First-principles data

Crystal	Symmetry	Functional	Result
BeBaBr4	Pnna	r2SCAN+rVV10	theoretical smallest direct gap 5.01 eV
C20H24N2O10	P-1	HSE06 hybrid DFT	theoretical smallest direct gap 3.55 eV; theoretical Eg^SOC 3.08 eV